Calculated properties

At the LDA on r2SCAN+rVV10 geometries level, a free-standing (100) slab of antipolar orthorhombic (Pbca) Hf0.5Zr0.5O2 with 6 cation layers (indices based on a 10.0 × 5.2 × 5.1 Å unit cell, layered Hf/Zr ordering, 2 adsorbed HCl per face, 27 Å² surface cell) (remark: not checked against measurements; sensitive to the arrangement of H) shows an absolute vacuum-level difference between the two surfaces of 0.00 eV.